Simulation summary

crystal	space group	functional	remark	result
Cd₃Na₂Br₈	C2/m	r2SCAN+rVV10	-	computed bandgap 3.39 eV
Zr₅Ge₂Si₂	Cmce	r2SCAN	elastically unstable	single-crystal elastic constant C44 62.1 GPa; single-crystal elastic constant C55 67.9 GPa; single-crystal elastic constant C66 -46.9 GPa
Ru₄SrAs₁₂	Im3̄	r2SCAN	-	electric field gradient Vzz at Sr 0.00 ×10²¹ V/m²; electric field gradient Vzz at Ru 6.99 ×10²¹ V/m²; Ru-site field-gradient asymmetry parameter 0.00; modulus of the ruthenium nuclear quadrupole coupling e²Qq/h 77.7 MHz; frequency of the uppermost Ru NQR line 23.3 MHz; electric field gradient Vzz at As -13.3 ×10²¹ V/m²
CuTa₅S	F4̄3m	r2SCAN	-	DOS at the Fermi level 0.37 per eV per atom
C16H18O6	P-1	r2SCAN+rVV10 shifted to the HSE06 gap	-	principal refractive index at 589 nm (45° from a) 1.52; principal refractive index at 589 nm (31° from b) 1.82; n (λ = 589 nm, E along another direction 45° from a) 2.37
ZrPdAl2	Cmcm	r2SCAN	-	worst-axis ρ0λ 21.3 ×10⁻¹⁶ Ω m²
ordered Mg₀.₅Zn₀.₅Pt₂Ga	R3̄m	r2SCAN	-	R(450 nm) 37 %; R(550 nm) 48 %; R(633 nm) 62 %; R(650 nm) 64 %
ordered Mg₂In₀.₅Ga₀.₅	P4/mmm	r2SCAN	-	electric field gradient Vzz at Mg 0.41 ×10²¹ V/m²; Mg-site field-gradient asymmetry parameter 0.99; modulus of the magnesium nuclear quadrupole coupling e²Qq/h 1.97 MHz; frequency of the uppermost Mg NQR line 0.523 MHz; electric field gradient Vzz at In -7.65 ×10²¹ V/m²; In-site field-gradient asymmetry parameter 0.00
RbIO₃	R3m	r2SCAN	-	4p orbital population per Rb atom (occupied states) 6.0; normalized first moment of the occupied Rb 4p projected density of states about the VBM -8.95 eV; 5p orbital population per I atom (occupied states) 2.2; normalized first moment of the occupied I 5p projected density of states about the VBM -5.00 eV; 2p orbital population per O atom (occupied states) 5.0; normalized first moment of the occupied O 2p projected density of states about the VBM -2.20 eV
C₁₃H₂₃BN₂	P2₁	r2SCAN + SOC	-	valence-band spin-splitting energy 0.00 meV; spin-splitting energy ΔE (CB) 0.00 meV
Ti₄Pb₃BaO₁₂	Pmm2	r2SCAN shifted to the HSE06 gap	-	real part of the refractive index for E ∥ a at 589 nm 2.43; n (E ∥ b, λ = 589 nm) 2.43; refractive index for 589 nm light polarised parallel to the c-axis 2.42
SnInAgMg	Cm	r2SCAN	-	electric field gradient Vzz at In -8.24 ×10²¹ V/m²; In-site field-gradient asymmetry parameter 0.18; modulus of the indium nuclear quadrupole coupling e²Qq/h 154 MHz; frequency of the uppermost In NQR line 25.6 MHz; electric field gradient Vzz at Sn 7.33 ×10²¹ V/m²; Sn-site field-gradient asymmetry parameter 0.62